{"formula": "HfZr2TiN4", "sg": "Cm", "xc": "SevenNet-l3i5 (machine-learned potential)", "atomic volume [A^3/atom]": 12}
{"formula": "Fe₃CoNi₈", "sg": "P2/m, no. 10", "xc": "MACE-MPA-0 (machine-learned potential)", "incompressibility [GPa]": 206}
{"formula": "AuBiTe₂O₈", "sg": "P2, no. 3", "xc": "DFT-HSE06", "remark": "doubtful: the cell's symmetry or starting geometry may have kept it from a lower structure", "calculated bandgap [eV]": 1.9}
{"formula": "Pt2Si", "sg": "I4/mmm", "case": "+3.6% uniaxial strain along [100]", "xc": "DFT-r2SCAN", "density of states within about 0.2 eV of the Fermi energy [states/eV per atom]": 0.260, "Fermi velocity averaged over the Fermi surface [10⁵ m/s]": 10.18, "strain energy Es [meV atom⁻¹]": 9.607, "stress along the uniaxial loading direction (positive for tension) [GPa]": 5.771}
{"formula": "rutile HfO2", "sg": "P42/mnm", "xc": "DFT-PBE", "CBM effective mass [m₀]": 0.75}
{"formula": "WMoAl₁₀", "sg": "P312, no. 149", "case": "uniaxial strain ε = -0.75% along [1-100]", "xc": "PET-OMat-S (machine-learned potential)", "strain energy Es [meV atom⁻¹]": 0.542, "stress along the uniaxial loading direction (positive for tension) [GPa]": -1.593}
{"formula": "NaNCO", "sg": "R3m, no. 160", "case": "ε = +2.4% along [0001], all other strain components zero", "xc": "DFT-PBE", "strain energy Es [meV atom⁻¹]": 1.824, "stress along the uniaxial loading direction (positive for tension) [GPa]": 1.953}
{"formula": "In₂Al₄NSb₅", "sg": "P3m1, no. 156", "case": "at 1.5 GPa", "xc": "DFT-PBEsol", "unit-cell edge length a [Å]": 4.220, "cell length c [Å]": 20.90, "crystal density [g/cm^3]": 4.948, "average nearest-neighbor distance ⟨dNN⟩ [Å]": 2.497, "shortest center-to-vertex distance in the Al coordination polyhedron [Å]": 1.846, "longest Al bond length in the first coordination shell [Å]": 2.653}
{"formula": "Ca3MgO4", "sg": "P4/mmm", "xc": "rigid-ion Morse (force field)", "elastic tensor component C44 [GPa]": 52.07, "Poisson's ratio from the Hill-averaged bulk and shear moduli": 0.265, "longitudinal sound velocity vl (polycrystalline) [km/s]": 8.051, "transverse elastic wave velocity in the polycrystal [km/s]": 4.553, "ΘD (elastic) [K]": 644.6}
{"formula": "SnZn₅S₆", "sg": "P3m1, no. 156", "xc": "vdW-DF-cx", "remark": "doubtful: it includes the strain energy of another functional's geometry", "formation energy [eV/atom]": -0.7}
{"formula": "ErNbC₂", "sg": "R-3m, no. 166", "xc": "PET-OMat-S (machine-learned potential)", "elastic tensor component C44 [GPa]": 161.4, "Poisson's ratio from the Hill-averaged bulk and shear moduli": 0.210, "longitudinal sound velocity vl (polycrystalline) [km/s]": 6.621, "transverse elastic wave velocity in the polycrystal [km/s]": 4.009, "ΘD (elastic) [K]": 560.1}
{"formula": "ZrTiS4", "sg": "P-3m1", "case": "+3.6% shear strain between [0001] and [1-100]", "xc": "PBE+D3(BJ)", "remark": "doubtful: the gap is so narrow that the bands may be crossed or inverted", "calculated bandgap [eV]": 0.0}